First-principles data

Within HSE06, a Co atom occupying a Nb site in amorphous Nb2O5 (mean over sites) (remark: this method failed its lab check; a learned potential made the glass; the carrier often lies away from the defect) is found to have a trap level E_t − E_v (3-/4-) of 4.23 eV and a trap depth E_c − E_t (3-/4-) of 0.08 eV.
Within r2SCAN, Ir-193 Mossbauer data on Al3IrZr3Si2 (P-62m) is found to have a quadrupole splitting ΔE_Q of Ir of -0.14 mm/s, a main component V_zz of the EFG tensor at Ir of -0.90 ×10²¹ V/m² and an iridium electric field gradient (EFG) asymmetry parameter of 0.00.